Crystal  Symmetry  Method  Heat capacity per unit mass at constant volume and 298 K [J g⁻¹ K⁻¹]
Cs3FeBr5  I4/mcm  r2SCAN+U+rVV10  0.258